Computed values

Calculations on tetragonal BaCaTi$_2$O$_6$ (space group P4mm, no. 99) ((001) biaxial strain, ε$_∥$ = +3%, ε$_⊥$ = 0) with MS2 (remark: doubtful) yield a directional harmonic mean hole mass ⟨1/m$_h$*⟩⁻¹ of 1.642 m_0.

With PW91, we obtain for orthorhombic MgGeN2 (space group Pna21) a directional harmonic mean hole mass ⟨1/m$_h$*⟩⁻¹ of 0.569 m_0.

With LDA, we obtain for hexagonal In$_2$PI (space group P$\bar{6}$m2, no. 187) a directional harmonic mean hole mass ⟨1/m$_h$*⟩⁻¹ of 5.068 m_0.

Calculations on monoclinic ZrGeSi$_2$O$_8$ (space group C2, no. 5) with r2SCAN (remark: doubtful) yield a directional harmonic mean hole mass ⟨1/m$_h$*⟩⁻¹ of 3.275 m_0.

With PBEsol, we obtain for monoclinic YSc$_4$GaN$_6$ (space group Cm, no. 8) ((100)-plane biaxial strain: +1%) a directional harmonic mean hole mass ⟨1/m$_h$*⟩⁻¹ of 0.418 m_0, a total energy per atom referenced to zero strain of 2.928 meV/atom and an average of the two in-plane principal stresses (tension taken as positive) of 4.203 GPa.

With rVV10, we obtain for monoclinic Mo$_4$SSe$_7$ (space group Pm, no. 6) (+2% [100] uniaxial strain) a directional harmonic mean hole mass ⟨1/m$_h$*⟩⁻¹ of 0.909 m_0, a total energy per atom referenced to zero strain of 3.833 meV/atom and an axial stress under uniaxial loading (tensile positive) of 2.890 GPa.

With LDA, we obtain for tetragonal Ca$_2$TiSnO$_6$ (space group P4/mmm, no. 123) (remark: doubtful) a directional harmonic mean hole mass ⟨1/m$_h$*⟩⁻¹ of 1.062 m_0.

Experimentally, unstrained ZnO (wurtzite, P63mc) has a hole mass of 0.59 m_e. With vdW-DF-cx, we obtain for tetragonal ZnO (space group P4$_2$/mnm, no. 136) ((001)-plane biaxial strain: +3%) a directional harmonic mean hole mass ⟨1/m$_h$*⟩⁻¹ of 0.421 m_0, a total energy per atom referenced to zero strain of 9.155 meV/atom and an average of the two in-plane principal stresses (tension taken as positive) of 3.728 GPa.

Calculations on ScGe2TaO6 (space group Amm2) with PBE yield a directional harmonic mean hole mass ⟨1/m$_h$*⟩⁻¹ of 0.842 m_0.

Calculations on rhombohedral ZnSnO$_3$ (space group R3c, no. 161) (+1.5% [0001] uniaxial strain) with PBE (remark: doubtful) yield a directional harmonic mean hole mass ⟨1/m$_h$*⟩⁻¹ of 2.141 m_0.

Calculations on trigonal Au$_2$ClBr (space group P3m1, no. 156) with r2SCAN (remark: doubtful: the gap is so narrow that the bands may be inverted) yield a directional harmonic mean hole mass ⟨1/m$_h$*⟩⁻¹ of 1.349 m_0.

With PBEsol, we obtain for tetragonal YBi$_2$O$_4$Cl (space group P4/mmm, no. 123) (+0.75% [001] uniaxial strain) a directional harmonic mean hole mass ⟨1/m$_h$*⟩⁻¹ of 0.866 m_0, a total energy per atom referenced to zero strain of 0.252 meV/atom and an axial stress under uniaxial loading (tensile positive) of 0.638 GPa.

With rVV10, we obtain for monoclinic Mo$_4$S$_3$Te$_5$ (space group Cm, no. 8) (-3.6% [010] uniaxial strain) a directional harmonic mean hole mass ⟨1/m$_h$*⟩⁻¹ of 1.242 m_0, a total energy per atom referenced to zero strain of 14.08 meV/atom and an axial stress under uniaxial loading (tensile positive) of -5.454 GPa.

Calculations on InGaSSe (space group R3m) with PBE+D3(BJ) yield a directional harmonic mean hole mass ⟨1/m$_h$*⟩⁻¹ of 0.247 m_0, a Voigt–Reuss–Hill shear modulus of 18.35 GPa, an aggregate Young's modulus Y (VRH) of 45.85 GPa, an elastic constant C$_{11}$ of 83.57 GPa and an elastic constant C$_{12}$ of 23.85 GPa.

Calculations on WO3 (space group Cmcm) with revPBE (remark: doubtful) yield a directional harmonic mean hole mass ⟨1/m$_h$*⟩⁻¹ of 1.633 m_0.

Calculations on tetragonal CdAlTlTe$_4$ (space group I$\bar{4}$, no. 82) (using the CdAlInTe$_4$ cell parameters) with LAK yield a directional harmonic mean hole mass ⟨1/m$_h$*⟩⁻¹ of 0.254 m_0.

Calculations on LaO8ScTa2 (space group Cm) (uniaxial strain ε = +1% along [100]) with PBEsol (remark: doubtful) yield a directional harmonic mean hole mass ⟨1/m$_h$*⟩⁻¹ of 4.610 m_0.

Calculations on trigonal Sn$_3$S$_5$Se (space group P3m1, no. 156) ((0001)-plane biaxial strain: -2.25%) with r²SCAN+D3(BJ) yield a directional harmonic mean hole mass ⟨1/m$_h$*⟩⁻¹ of 0.504 m_0.

When unstrained Cu2S (α, orthorhombic) is measured, the hole mass is 1.8 m_e. With r2SCAN, we obtain for tetragonal chalcocite (Cu$_2$S) (-1% [110] uniaxial strain) (remark: doubtful) a directional harmonic mean hole mass ⟨1/m$_h$*⟩⁻¹ of 1.011 m_0.

Calculations on tetragonal RbLaHf$_2$S$_6$ (space group P4/mmm, no. 123) with SCAN yield a directional harmonic mean hole mass ⟨1/m$_h$*⟩⁻¹ of 0.688 m_0.

With PBEsol, we obtain for tetragonal InAlSb$_2$ (space group P$\bar{4}$m2, no. 115) (-0.5% [100] uniaxial strain) a directional harmonic mean hole mass ⟨1/m$_h$*⟩⁻¹ of 0.080 m_0, a total energy per atom referenced to zero strain of 0.168 meV/atom and an axial stress under uniaxial loading (tensile positive) of -0.334 GPa.

With r2SCAN, we obtain for rhombohedral MgCdSiGeO$_6$ (space group R3, no. 146) a directional harmonic mean hole mass ⟨1/m$_h$*⟩⁻¹ of 2.097 m_0.

Calculations on monoclinic H$_4$MnO$_2$Br$_2$ (space group C2/m, no. 12) (+2% [010] uniaxial strain) with r2SCAN (remark: not the ground state; doubtful) yield a directional harmonic mean hole mass ⟨1/m$_h$*⟩⁻¹ of 1.649 m_0.

With PBE, we obtain for rhombohedral In$_3$AlO$_6$ (space group R3, no. 146) (remark: doubtful) a directional harmonic mean hole mass ⟨1/m$_h$*⟩⁻¹ of 1.742 m_0.